Simulation summary

Within RPBE//PBE0-D3(BJ), the gas-phase reaction cyclo[C(CH(CH3)2)CH2CH2CH(CH3)CH2CH] → cyclo[C(CHCH3)CH2CH2CH(CH3)CH2CH] + CH3 is found to have a reaction enthalpy at 298 K of 256.7 kJ/mol.
the gas-phase dissociation BH2Ph → BH2 + Ph was studied in CCSD(T)//ωB97X-D3(BJ) (remark: not checked against measurements), where its bond dissociation energy at 0 K equals 5.13 eV.
the clean Ru(0001) surface after uptake of 7.9 Br atoms/nm² (0.76 nm² cell) was studied in RPBE//r2SCAN+rVV10 (remark: r2SCAN+rVV10 missed its lab check on level shifts), where its work function equals 4.80 eV and its change in work function from the unmodified surface equals 0.00 eV.
Within transition-state theory on rev-vdW-DF2//r2SCAN+rVV10, acetic acid adsorbed on bare Pt(111) (1.07 nm² cell) (remark: this method missed its lab check on desorption; its electronic state is in doubt) is found to have a Arrhenius activation energy of molecular desorption (250 °C) of 0.58 eV, a log10 of the rate constant of molecular desorption in s⁻¹ (150 °C) of 9.5, a log10 of the rate constant of molecular desorption in s⁻¹ (250 °C) of 10.9, a log10 of the rate constant of molecular desorption in s⁻¹ (350 °C) of 11.8 and a log10 of the rate constant of molecular desorption in s⁻¹ (450 °C) of 12.4.